DFT results

## EuGe2 (space group P6/mmm), +3% biaxial strain in the (0001) plane
DFT-LDA results
total magnetic moment per atom: 2.3 μB/atom